When polar orthorhombic (Pca21) ZrO2 with Ti on 6.25% of the cation sites ((001) film at -1% biaxial strain, one quasi-random Zr30Ti2O64 cell, uniform polarization reversal with oxygen crossing the cation planes, through Pbcm) is calculated with GGA-PBEsol (remark: not checked against measurements), the polarization switching barrier is 117.7 meV per formula unit, the energy difference between the reversed and initial states at fixed dopant positions is 0.2 meV per formula unit and the P_sp (half the switching charge along c) is 65.8 μC/cm².
When wurtzite ZnO alloyed with Mg at 66.7% of the cation sites ((0001) film, equibiaxial strain -1%, one SQS realization (Mg32Zn16O48), lowest unconstrained path found for polarization switching in 48 f.u.) is calculated with r²SCAN+rVV10 (remark: not checked against measurements), the polarization switching barrier is 64.3 meV per formula unit.
We ran HSE06 on r²SCAN+rVV10 geometries on polar orthorhombic (Pca21) HfO2 with Al on 6.25% of the cation sites, Ti on 3.12% of the cation sites and compensating vacancies on 1.56% of the O sites (stress-free, one quasi-random Hf29Al2TiO63 cell, uniform polarization reversal with the polar and spacer layers swapping roles) (remark: not checked against measurements; may be too low, as this method's own top may lie elsewhere) and found that its polarization switching barrier is 29.8 meV per formula unit.
When wurtzite AlN alloyed with Y at 4.17% of the cation sites (stress-free, one Al46Y2N48 SQS, homogeneous ferroelectric reversal along the path through the layered-hexagonal nonpolar reference) is calculated with HSE06 on r²SCAN+rVV10 geometries (remark: not checked against measurements), the polarization switching barrier is 221.0 meV per formula unit.
We ran r²SCAN+rVV10 on polar orthorhombic (Pca21) ZrO2 with Ce on 6.25% of the cation sites ((001) film at +1% biaxial strain, one quasi-random Zr30Ce2O64 cell, lowest unconstrained path found for polarization reversal in 32 formula units) (remark: not checked against measurements) and found that its polarization switching barrier is 32.4 meV per formula unit.
When wurtzite ZnO with Mg on 8.33% of the cation sites (stress-free, one quasi-random Zn44Mg4O48 cell, lowest unconstrained path found for polarization reversal in 48 formula units) is calculated with r²SCAN (remark: not checked against measurements), the polarization switching barrier is 58.3 meV per formula unit.
We ran LDA on vacancy-compensated Co-doped Pca2₁ ZrO2, Co on 6.25% of cation sites and vacancies on 3.12% of O sites (no applied stress, one quasirandom Zr30Co2O62 supercell, single-domain homogeneous reversal by way of the T phase (P4_2/nmc)) (remark: not checked against measurements; probably an upper bound) and found that its polarization switching barrier is 19.1 meV per formula unit.
We ran r²SCAN+rVV10 on wurtzite AlN alloyed with Sc at 33.3% of the cation sites ((0001) film, equibiaxial strain +3%, one SQS realization (Al32Sc16N48), lowest unconstrained path found for polarization switching in 48 f.u.) (remark: not checked against measurements) and found that its polarization switching barrier is 39.9 meV per formula unit.
When wurtzite AlN alloyed with B at 16.7% of the cation sites ((0001) thin film, in-plane biaxial strain -1%, one Al40B8N48 quasirandom supercell, homogeneous ferroelectric switching along the path through the planar h-BN-like configuration) is calculated with LDA (remark: not checked against measurements), the polarization switching barrier is 410.3 meV per formula unit and the energy difference between the reversed and initial states at fixed dopant positions is 1.1 meV per formula unit.
We ran r²SCAN+rVV10 on Y,Ga-codoped polar orthorhombic (Pca2_1) Hf0.5Zr0.5O2 with Y on 6.25% and Ga on 6.25% of the cation sites and compensating vacancies on 3.12% of the O sites (no applied stress, one quasirandom Hf14Zr14Y2Ga2O62 supercell, single-domain homogeneous reversal, Pbcm-mediated, O crossing from one side of the cation planes to the other) (remark: not checked against measurements) and found that its polarization switching barrier is 145.3 meV per formula unit, its energy difference between the reversed and initial states at fixed dopant positions is 48.9 meV per formula unit and its P_sp (half the switching charge along c) is 71.2 μC/cm².
We ran LDA on vacancy-compensated Ca-doped Pca2₁ ZrO2, Ca on 3.12% of cation sites and vacancies on 1.56% of O sites ((111) film, 0% biaxial strain, Zr31CaO63 SQS cell, homogeneous polarization switching with polar and spacer layers interchanged) (remark: not checked against measurements) and found that its polarization switching barrier is 39.9 meV per formula unit, its energy difference between the reversed and initial states at fixed dopant positions is 20.6 meV per formula unit and its P_sp (half the switching charge along c) is 51.6 μC/cm².
We ran r²SCAN on wurtzite Al0.83Sc0.17N with In on 12.5% of the cation sites (stress-free, one quasi-random Al34Sc8In6N48 cell, uniform polarization reversal through the layered hexagonal structure) (remark: not checked against measurements) and found that its polarization switching barrier is 204.6 meV per formula unit, its energy difference between the reversed and initial states at fixed dopant positions is 3.1 meV per formula unit and its P_sp (half the switching charge along c) is 121.3 μC/cm².
When anion-doped polar o-ZrO2 with 3.12% of the anion sites occupied by N and 1.56% of the O sites vacant as charge compensation (zero stress, Zr32O61N2 supercell, lowest-energy unconstrained polarization switching path found for 32 formula units) is calculated with r²SCAN (remark: not checked against measurements; its saddle is one of uniform reversal), the polarization switching barrier is 30.8 meV per formula unit.
When polar orthorhombic (Pca21) HfO2 with Be on 6.25% of the cation sites and compensating vacancies on 3.12% of the O sites (stress-free, one quasi-random Hf30Be2O62 cell, lowest unconstrained path found for polarization reversal in 32 formula units) is calculated with r²SCAN (remark: not checked against measurements), the polarization switching barrier is 41.4 meV per formula unit.
When Te-alloyed polar Pca2₁ ZrO2 with Te on 12.5% of cation sites (no applied stress, one quasirandom Zr28Te4O64 supercell, single-domain homogeneous reversal by way of the T phase (P4_2/nmc)) is calculated with r²SCAN (remark: not checked against measurements; the tetragonal structure is distorted), the polarization switching barrier is 101.7 meV per formula unit, the energy difference between the reversed and initial states at fixed dopant positions is 1.4 meV per formula unit and the P_sp (half the switching charge along c) is 42.0 μC/cm².
We ran GGA-PBEsol on wurtzite AlN alloyed with In at 16.7% of the cation sites ((0001) film, equibiaxial strain +1%, one SQS realization (Al40In8N48), lowest unconstrained path found for polarization switching in 48 f.u.) (remark: not checked against measurements) and found that its polarization switching barrier is 89.2 meV per formula unit.
We ran GGA-PBEsol on o-Hf0.75Zr0.25O2 (Pca2₁, polar) (zero stress, single Hf24Zr8O64 SQS, lowest-energy unconstrained switching path found, 32 f.u. reversed) (remark: not checked against measurements) and found that its polarization switching barrier is 58.1 meV per formula unit.
When wurtzite ZnO alloyed with Mg at 50% of the cation sites ((0001) thin film, in-plane biaxial strain -1%, one Zn24Mg24O48 quasirandom supercell, homogeneous ferroelectric switching along the path through the planar h-BN-like configuration) is calculated with HSE06 on r²SCAN+rVV10 geometries (remark: not checked against measurements), the polarization switching barrier is 267.7 meV per formula unit.
When wurtzite GaN alloyed with Yb at 16.7% of the cation sites (zero stress, single Ga40Yb8N48 SQS, lowest-energy unconstrained switching path found, 48 f.u. reversed) is calculated with HSE06 on r²SCAN+rVV10 geometries (remark: not checked against measurements), the polarization switching barrier is 88.6 meV per formula unit.
We ran GGA-PBEsol on wurtzite GaN alloyed with B at 20.8% of the cation sites (stress-free, one Ga38B10N48 SQS, homogeneous ferroelectric reversal along the path through the layered-hexagonal nonpolar reference) (remark: not checked against measurements) and found that its polarization switching barrier is 406.8 meV per formula unit and its energy difference between the reversed and initial states at fixed dopant positions is 4.8 meV per formula unit.
When Pca2₁ Hf0.5Zr0.5O2 with 3.12% Ga on cation sites and 1.56% F on anion sites (no applied stress, one quasirandom Zr16Hf15GaO63F supercell, single-domain homogeneous reversal, Pbcm-mediated, O crossing from one side of the cation planes to the other) is calculated with LDA (remark: not checked against measurements), the polarization switching barrier is 138.7 meV per formula unit, the energy difference between the reversed and initial states at fixed dopant positions is -0.8 meV per formula unit and the P_sp (half the switching charge along c) is 67.9 μC/cm².
We ran r²SCAN on vacancy-compensated Mg-doped Pca2₁ HfO2, Mg on 3.12% of cation sites and vacancies on 1.56% of O sites (film orientation (111), biaxial strain +3%, one Hf31MgO63 SQS, switching path: uniform, via Pbcm, oxygen through the cation planes) (remark: not checked against measurements) and found that its polarization switching barrier is 185.0 meV per formula unit, its energy difference between the reversed and initial states at fixed dopant positions is -5.6 meV per formula unit and its P_sp (half the switching charge along c) is 77.2 μC/cm².
When vacancy-compensated Ba-doped Pca2₁ HfO2, Ba on 3.12% of cation sites and vacancies on 1.56% of O sites (film orientation (111), biaxial strain -2%, one Hf31BaO63 SQS, switching path: uniform, via tetragonal) is calculated with HSE06 on r²SCAN+rVV10 geometries (remark: not checked against measurements; the tetragonal structure is no minimum here, so the path may pass by others), the polarization switching barrier is 69.8 meV per formula unit.
When wurtzite ZnO alloyed with Cd at 16.7% of the cation sites (zero stress, single Zn40Cd8O48 SQS, lowest-energy unconstrained switching path found, 48 f.u. reversed) is calculated with r²SCAN (remark: not checked against measurements), the polarization switching barrier is 54.9 meV per formula unit.